Calculated properties

1. monoclinic hafnium oxide, Ti<sub>i</sub>, spin-polarized, total moment 1 μB at charge state -1 and 0 μB at charge state -2: r2SCAN meta-GGA (remark: one charge would lose its carrier to a band; such barriers missed their lab check, and real ones can be far lower) classical electron-capture energy barrier from the crossing of the configuration-coordinate curves, initial charge -1 0.18 eV, electron capture barrier from Marcus theory (initial charge state -1) 0.17 eV